Calculated properties

With r²SCAN with spin–orbit coupling, we obtain for orthorhombic Nb6VAl (space group Cmmm) an orbital magnetic moment of vanadium with spins along the b axis of -0.041 μ_B and an orbital contribution to the V magnetic moment with spins oriented along the a axis of -0.044 μ_B.
Calculations on MnPt4CuGa2 (space group P4/mmm) with r²SCAN with spin–orbit coupling yield a manganese orbital moment m_orb for S ∥ c of 0.024 μ_B and an orbital contribution to the Mn magnetic moment with spins oriented along the a axis of 0.034 μ_B.
Calculations on monoclinic MgMn2Br6 (space group C2/m) with r²SCAN with spin–orbit coupling yield an orbital magnetic moment of manganese with spins along the b axis of 0.012 μ_B and a Mn orbital moment for magnetization along [1 0 0.19] of 0.012 μ_B.
Calculations on Rh2CoSb (space group I4/mmm) with r²SCAN with spin–orbit coupling yield a rhodium orbital moment m_orb for S ∥ c of 0.007 μ_B.
With r²SCAN with spin–orbit coupling, we obtain for trigonal Ba3Ti2VO8 (space group P-3m1) a V orbital moment for magnetization along [0.01 0.03 1] of -0.024 μ_B.
With r²SCAN with spin–orbit coupling, we obtain for trigonal TiTa2Fe8Al (space group P3m1) a titanium orbital moment m_orb for S ∥ c of -0.042 μ_B, an aluminum orbital moment m_orb for S ∥ c of -0.003 μ_B, an orbital contribution to the Ti magnetic moment with spins oriented along the a axis of -0.040 μ_B and an orbital contribution to the Al magnetic moment with spins oriented along the a axis of -0.005 μ_B.
With r²SCAN with spin–orbit coupling, we obtain for tetragonal CeFe4Al8 (space group I4/mmm) a cerium orbital moment m_orb for S ∥ c of -0.093 μ_B, an iron orbital moment m_orb for S ∥ c of 0.070 μ_B, a Ce orbital moment for magnetization along [1 −1 0] of -0.073 μ_B and a Fe orbital moment for magnetization along [1 −1 0] of 0.051 μ_B.
Calculations on tetragonal Zr4FeSi (space group P4/mcc) with r²SCAN with spin–orbit coupling yield an orbital contribution to the Zr magnetic moment with spins oriented along the a axis of -0.008 μ_B.